Task: estimate the hybrid DFT (HSE06) result for a nearest-neighbor Hᵢ–Al_Hf pair in monoclinic HfO₂ (total magnetic moment 1 μB for q = +1 and 0 μB for q = 0) (remark: the same atoms are lower as another defect; the host also self-traps holes; from an extrapolated curve; such barriers missed their lab check, and real ones can be far lower).
Answer: classical hole trapping barrier from configuration-coordinate potential energy curves, defect charge 0 before capture 0.08 eV and ΔE_b for h⁺ capture (Marcus), initial charge state 0 0.09 eV

Q: What does HISS give for the point defect P_Si in beta-Si₃N₄ (P6₃/m) (net spin moment: 1 μB for charge 0, 0 μB for charge -1, metastable defect configuration for charge 0) (remark: one charge is never the lowest (negative U); it has rearranged away from the named sites; one vibration describes it poorly; from an extrapolated curve; such barriers missed their lab check, and real ones can be far lower)?
A: The classical hole trapping barrier from configuration-coordinate potential energy curves, defect charge -1 before capture is 0.62 eV.

Task: estimate the HISS result for the point defect Hg_Ga in InGaZnO₄ (P2/m) (ordered-cation model, N↑ − N↓ equivalent to 1 μB at q = 0 and 0 μB at q = -1) (remark: such barriers missed their lab check, and real ones can be far lower).
Answer: classical electron capture barrier at charge 0 from the configuration coordinate diagram 0.64 eV, Marcus-theory energy barrier to electron capture, initial charge 0 0.68 eV, classical hole trapping barrier from configuration-coordinate potential energy curves, defect charge -1 before capture 0.14 eV and ΔE_b for h⁺ capture (Marcus), initial charge state -1 0.10 eV

Task: estimate the hybrid DFT (HSE06) result for the point defect Cuᵢ in diamond cubic Si (total magnetic moment 0 μB for q = +1 and 1 μB for q = 0) (remark: depends on the cell's size; such barriers missed their lab check, and real ones can be far lower).
Answer: classical electron capture barrier at charge +1 from the configuration coordinate diagram 0.38 eV and Marcus-theory energy barrier to electron capture, initial charge +1 0.27 eV